We ran r²SCAN ΔSCF on r²SCAN+rVV10 geometries on a surface Mg atom (bonded to 5 O, and to O of the adsorbate; 1.1 Å below the adsorbate-free surface's top heavy atom; one of 3 alike) beside reacted atomic O (turned into HO2 (with OH from the slab, on Mg)) on MgO(111) (hydroxylated, bridging OH: 13.1 nm⁻²) (coverage 1.09 per nm²) (remark: its calibration, in a metal, may not carry over; other products may be lower) and found that its core-level Mg 2p3/2 binding energy (from the vacuum level of the adsorbate-free surface, calibrated to one measured line) is 51.60 eV.